DFT results

Compound  Space group  System  Theory  Remark  Result
polar orthorhombic hafnium(IV) oxide  #29  defect pair of a substitutional Ta impurity at the Hf site and a substitutional C impurity at the O site, charge-state-specific ground-state geometry  r²SCAN  not checked against measurements  lowest of the three principal elastic dipole components, charge +3, Fermi level pinned to the VBM (positive = lattice dilation) -0.7 eV; intermediate principal value of the elastic dipole tensor (positive = expansive) for charge state +3, Fermi level at the VBM 7.6 eV; highest elastic dipole principal value for the defect with charge +3, Fermi level at the top of the valence band (expansion positive) 11.0 eV
the gas-phase abstraction RhH(CO)4 + F → Rh(CO)4 + HF  -  -  transition-state theory with Eckart tunneling on ωB97M-V//ωB97X-D3(BJ)  not checked against measurements; in ωB97M-V at 300 °C it's limited by collisions, so only an upper bound; overstated, as the saddle lies below the reactants  log10 per-collision reaction probability (HPL, 100 °C) 0.0; log10 per-collision reaction probability (HPL, 200 °C) 0.0; log10 per-collision reaction probability (HPL, 300 °C) 0.0; log10 per-collision reaction probability (HPL, 400 °C) 0.0
V_O + N near the interface of a-HfO2 on a-SiO2  -  distance from interface 1 into the amorphous HfO2: 5.5 Å  HSE06  one site in one model; a lower structure may be missing; the passivant doesn't stay bonded at the defect; includes a wider rearrangement of the stack; an unsure charge correction; not checked against measurements  E_bind of N (isolated-atom reference, positive = stable against loss of the atom), EF at the amorphous HfO2 VBM 8.55 eV
Ge  Fd-3m  ordered alloy with Zn on 1 of 16 Ge sites, neutral Ge15Zn cell of symmetry F-43m, in shear on (111) along [11-2], other stresses relaxed  PBEsol  -  true shear stress τ at γ = 1.4% 0.39 GPa; true shear stress τ at γ = 3.5% 0.93 GPa; true shear stress τ at γ = 7% 1.78 GPa; true shear stress τ at γ = 10.5% 2.62 GPa; true shear stress τ at γ = 14% 3.28 GPa; true shear stress τ at γ = 17.5% 3.84 GPa
bare Cu(100) surface  -  reaction CoCp(CO)2 → Co(C5H5)(CO)* + CO* (dissociative adsorption), in-plane supercell area 1.01 nm²  RPBE//r²SCAN+rVV10  not checked against measurements  energy of the product relative to the separated reactants 0.30 eV
SiH4* + Cl* → SiH3* + HCl* on Mo(321) predosed to 7.2 Cl per nm²  -  slab cell with a surface area of 1.11 nm²  r²SCAN+rVV10//rev-vdW-DF2  not checked against measurements; an adsorbed state may be short-lived; it may split as it lands  reaction energy at infinite separation of the adsorbed species 0.61 eV
hexagonal carborundum (SiC)  #186  O on C's site at the quadruple Shockley stacking fault (4,4) on (0001), 4H, Zhdanov notation read toward the Si face, charge state 0, relative to the same defect on the bulk cubic site  PBEsol on rescaled r²SCAN geometries (VASP)  not checked against measurements; a lower structure may be missing  site energy ΔE in a hexagonal (h) stacking environment, 0.9 Å from the centre of the planar defect towards the cation-terminated face -0.029 eV; relative energy of the site in a cubic-stacked layer 1.6 Å from the fault centre towards the anion-terminated face -0.342 eV; site energy at 3.5 Å from the fault center toward the cation face (cubic stacking) -0.459 eV
α-cristobalite SiO2(101) slab bearing 4.9 single silanols (≡Si-OH) per square nanometer of surface  -  band of the O-H stretch of hydrogen-bonded OH bonded to Si (one mode per cell) at the reacting site after the step O-HfCl3* + O → O-HfOCl2* + Cl (earlier: HfCl4 binds at O-H and loses Cl as HCl), 1.6 nm² per periodic cell  PBEsol  not checked against measurements; the product may have lower forms  infrared band strength per cell for out-of-plane polarisation 250 km/mol
dissociation of adsorbed Si2H6 into 2 SiH3* on Ni/Si-terminated NiSi(111) precovered with 1.7 CH2CHCH2 nm⁻²  -  slab cell with a surface area of 1.16 nm²  rev-vdW-DF2  this method missed its lab check on clean surfaces' barriers; the saddle has no imaginary mode on a rigid slab; the surface itself rearranges; an earlier saddle may be higher; it binds differently on the clean surface  transition-state destabilisation relative to the clean surface, both energies referenced to the gas (positive = less stable) -0.46 eV
transition state for gas-phase ligand exchange between GeH(CH3)3 and Al(CH3)3 to give Ge(CH3)4 and AlH(CH3)2  -  singlet pathway  ωB97X-D3(BJ)  -  r(Al–H) for the bond being formed 1.66 angstrom; Al–H Mayer bond order (forming bond) 0.50
monoclinic indium gallium zinc oxide (InGaZnO4)  #10  defect pair of a substitutional N impurity at the O site and a substitutional Li impurity at the Zn site, cation-ordered structure, O site coordinated by 2 Ga + 2 Zn (mean distance 2.03 Å), total magnetic moment 1 μB for q = +1 and 0 μB for q = 0  DD-r²SCAN + one-dimensional multiphonon theory with HSE06 coupling  one charge is never the lowest (negative U); from an extrapolated curve; such values missed their lab check badly, and real capture can be far faster  hole capture cross-section σp at room temperature via direct multiphonon emission, defect charge q = 0 before capture 5.1e-16 cm²
bare (0001) surface of α-Al2O3  -  C atom (bonded to 2 H, N and C; one of 2 alike) of intact adsorbed HNEt2, θ = 0.73 nm⁻²  HSE06 ΔSCF on r²SCAN+rVV10 geometries  not checked against measurements  core-level C 1s binding-energy shift (relative to C bonded to 2 H, N and C in gaseous HNEt2) 0.32 eV
bixbyite diindium trioxide  -  substitutional Rh impurity at the In site, charge +2, spin 1, on the In site with 6 O at a mean 2.18 Å, about Ci symmetry, nucleus: Rh with 6 O at 1.87 to 2.03 Å, part of the defect and with the most spin  HSE06  -  atomic spin population (Voronoi partitioning) 1.193 electrons; integrated s spin density inside the atomic PAW sphere 0.005 electrons; p-orbital spin population in the atom's PAW sphere 0.002 electrons; d-orbital spin population in the atom's PAW sphere 1.183 electrons; f-orbital spin population in the atom's PAW sphere -0.001 electrons
cubic gold dialuminide (AuAl2)  #225  dissolved Sb, Δμi ≤ 0 and vacancy E_f ≥ 0 as the only bounds on the rich limits, no limits from other compounds  RPBE on r²SCAN geometries  the same calculation in r2SCAN missed its lab check  activation energy for Al-vacancy-mediated diffusion at equilibrium under Au-rich conditions, referenced to the most stable site 1.28 eV; equilibrium activation energy for diffusion by the Al vacancy mechanism, relative to its most stable site (Al-rich limit) 2.38 eV
rhombohedral LaAlO3  R-3c  Ni on Al's site, net spin 0 μB at charge +1 and 1 μB at charge 0  HSE06 + one-dimensional multiphonon theory  such values missed their lab check badly, and real capture can be far faster  hole capture cross-section σp at room temperature via direct multiphonon emission, defect charge q = 0 before capture 4.6e-16 cm²; hole capture cross-section σp at 150 K via direct multiphonon emission, defect charge q = 0 before capture 6.7e-16 cm²; hole capture cross-section σp at 450 K via direct multiphonon emission, defect charge q = 0 before capture 3.5e-16 cm²; hole capture coefficient Cp at room temperature by direct multiphonon capture, initial charge state 0 3.3e-09 cm³/s; activation energy of the hole capture cross section near 300 K for charge state 0 -0.02 eV
Ga vacancy near the GaAs(110)/HfO2 interface  -  interface 2, lower (110) surface of GaAs adjoining HfO2: site 1.1 Å within GaAs, bonded to 3 As + 1 O  HSE06  one site in one model; a metastable level; includes a wider rearrangement of the stack; not converged with the cell's size; this method missed its lab check  defect transition level (-2/-3) above EV of GaAs 0.33 eV; conduction band minimum of GaAs minus the (-2/-3) charge transition level 0.92 eV; thermodynamic charge-state transition energy (-2/-3) measured from the valence band top of amorphous HfO2 3.44 eV; trap level (-2/-3) below EC of a-HfO2 2.11 eV